Calculated properties

According to PBEsol on HSE06 geometries, a Be-for-Ga substitution adjacent to the F interstitial (Be_Ga–F_i) in hexagonal gallium mononitride (charge -1, spin 1/2, about Cs symmetry, nucleus: Ga with 4 N at 1.96 to 1.97 Å, 2.46 Å from the atom with the most spin) (remark: the isotropic part lacks core polarization) has an A_iso(⁶⁹Ga) of -48.1 MHz and an anisotropic part (A∥ − a_iso)/2 of the ⁶⁹Ga hyperfine interaction of 3.24 MHz.